Calculated properties

With rVV10, we obtain for Na6AsPS8 (Pm, No. 6) (remark: doubtful) a reciprocal of the direction-averaged inverse hole effective mass of 4.057 m_0.
Calculations on Al2TeS (C2/m, No. 12) with LDA yield a reciprocal of the direction-averaged inverse hole effective mass of 0.595 m_0 and a maximum phonon frequency at Γ (simulation cell) of 461.1 cm-1.